First-principles data

PBEsol predicts that a free-standing 2D crystal of Si3H (bromine replacing the outermost hydrogen) has a computed electronic band gap of 0.55 eV.
PBEsol gives the point defect Au_Pd (site 2 of 4) in Pd4SiGe3 in No. 11 (dopant: Au, 12.5%) a lattice constant a of 5.772 Å, a lattice parameter b of 3.531 Å, a cell length c of 12.41 Å, an average distance from the dopant site to its 10 nearest neighbors of 2.777 Å and a volumetric strain based on volume per atom of 1.978 %.
r²SCAN gives a free-standing 2D crystal of BiPbTi2O6 in No. 146 (layer count 1) (remark: doubtful: it includes the strain energy of another functional's geometry) an enthalpy of formation of -2.32 eV/atom.
PBE predicts that Nb3Ta2N5 in No. 38 has an enthalpy of formation of -1.17 eV/atom.
EAM (force field) predicts that a (110) slab of Cu2NiCo in No. 47 (6.1 Å slab) has a γ_surf of 1.66 J/m2.
PET-OMat-S (machine-learned potential) predicts that Pd6Te5Se in No. 155 has a bulk modulus B of 93 GPa.
PET-MAD-S 1.6 (machine-learned potential) gives NbSiC2 in No. 160 a C44 of 68.46 GPa, a Hill-averaged Poisson ratio of 0.288, a longitudinal wave velocity of the polycrystalline aggregate of 8.165 km s⁻¹, a polycrystalline transverse sound velocity of 4.458 km s⁻¹ and a ΘD (elastic) of 643.2 K.
r²SCAN+D3(BJ) predicts that the point defect Si_C in cubic diamond (C) (sublattice concentration 1/32) has a computed widest band gap in the vicinity of the Fermi level of 3.950 eV and a computed highest occupied to lowest unoccupied eigenvalue gap of 3.950 eV. As measured, undoped C (diamond, Fd-3m) has a band gap of 5.6 eV (300 K).
r²SCAN predicts that a (010) slab of Al4GaAs5 in No. 8 (6.0 Å slab) has a ⟨dNN⟩ of 2.435 Å, a slab thickness d between the centres of the outermost atoms of 4.472 Å and a minimum atomic pair distance r_min of 2.417 Å.
PBEsol predicts that Ge3Si3N8 in No. 146 has a computed widest band gap in the vicinity of the Fermi level of 3.046 eV and a computed highest occupied to lowest unoccupied eigenvalue gap of 3.046 eV.
PBEsol gives Sn2Rh3La3Sb in No. 38 a N(E) within ~0.4 eV of EF of 0.476 states/eV per atom and an energy of mixing ΔE_mix (reference states: LaRhSn and LaRhSb, both in space group P-62m) of -17.79 meV per atom.
PBE gives Ge5Si7 in No. 156 a lattice constant a of 3.953 Å and a cell length c of 19.35 Å.